ωB97X-D3(BJ) run on gaseous Ir(thd), name: (2,2,6,6-tetramethyl-3,5-heptanedionato)iridium finished: net Hirshfeld charge on the Ir atom = 0.04 e, Hirshfeld charge on the 2,2,6,6-tetramethyl-3,5-heptanedionato ligand = -0.05 e
optB88-vdW//PBE0-D3(BJ) run on gas-phase reaction SiBr3Cl → SiBr3 + Cl (remark: not checked against measurements) finished: ΔrH(298 K) = 411.5 kJ mol⁻¹